We ran a learned potential, on a structure that the potential relaxed and DFT didn't on LiCuGa2 in P4/mmm and found that its V_MLIP (MLIP-relaxed geometry, not DFT-relaxed) is 14.61 A^3/atom, its formation energy from a machine-learning potential on its own relaxed structure without DFT relaxation is -0.193 eV per atom and its ML-potential decomposition energy (negative if stable, structure relaxed by the potential and not by DFT) is 66 meV/atom.
When CoAl2 in Fddd is calculated with a learned potential, on a structure that the potential relaxed and DFT didn't, the V_MLIP (MLIP-relaxed geometry, not DFT-relaxed) is 13.80 A^3/atom, the formation energy from a machine-learning potential on its own relaxed structure without DFT relaxation is -0.403 eV per atom and the ML-potential decomposition energy (negative if stable, structure relaxed by the potential and not by DFT) is 74 meV/atom.
We ran a learned potential, on a structure that the potential relaxed and DFT didn't on TaV2C2 in R3m and found that its V_MLIP (MLIP-relaxed geometry, not DFT-relaxed) is 10.97 A^3/atom, its formation energy from a machine-learning potential on its own relaxed structure without DFT relaxation is -0.545 eV per atom and its ML-potential decomposition energy (negative if stable, structure relaxed by the potential and not by DFT) is 68 meV/atom.
When TbAl2 in P6/mmm is calculated with a learned potential, on a structure that the potential relaxed and DFT didn't, the V_MLIP (MLIP-relaxed geometry, not DFT-relaxed) is 20.69 A^3/atom, the formation energy from a machine-learning potential on its own relaxed structure without DFT relaxation is -0.532 eV per atom and the ML-potential decomposition energy (negative if stable, structure relaxed by the potential and not by DFT) is 22 meV/atom.
When LuMn4Si2 in Cmmm is calculated with a learned potential, on a structure that the potential relaxed and DFT didn't, the V_MLIP (MLIP-relaxed geometry, not DFT-relaxed) is 13.83 A^3/atom, the formation energy from a machine-learning potential on its own relaxed structure without DFT relaxation is -0.400 eV per atom and the ML-potential decomposition energy (negative if stable, structure relaxed by the potential and not by DFT) is 22 meV/atom.
When Mn2Co2B in Ibam is calculated with a learned potential, on a structure that the potential relaxed and DFT didn't, the V_MLIP (MLIP-relaxed geometry, not DFT-relaxed) is 10.77 A^3/atom, the formation energy from a machine-learning potential on its own relaxed structure without DFT relaxation is -0.115 eV per atom and the ML-potential decomposition energy (negative if stable, structure relaxed by the potential and not by DFT) is 121 meV/atom.
When NdO5H7 in P2_12_12_1 is calculated with a learned potential, on a structure that the potential relaxed and DFT didn't, the V_MLIP (MLIP-relaxed geometry, not DFT-relaxed) is 8.31 A^3/atom, the formation energy from a machine-learning potential on its own relaxed structure without DFT relaxation is -1.641 eV per atom and the ML-potential decomposition energy (negative if stable, structure relaxed by the potential and not by DFT) is 23 meV/atom.
When LiRuO4 in C2/m is calculated with a learned potential, on a structure that the potential relaxed and DFT didn't, the V_MLIP (MLIP-relaxed geometry, not DFT-relaxed) is 10.17 A^3/atom, the formation energy from a machine-learning potential on its own relaxed structure without DFT relaxation is -0.949 eV per atom and the ML-potential decomposition energy (negative if stable, structure relaxed by the potential and not by DFT) is 208 meV/atom.